Calculated properties

Compound; Symmetry; Method; Remark; Formation energy from the elements [eV/atom]
KLiNb2O6; R3; DFT (PBE); -; -2.54
GaAl2AsSb2; Imm2, no. 44; rSCAN; doubtful: it includes the strain energy of another functional's geometry; -0.33
Al3In3P5As; P1, no. 1; DFT (PBE); -; -0.40
titanium molybdenum sulfide TiMoS4; Cm, no. 8; PBE+D3(BJ); -; -1.07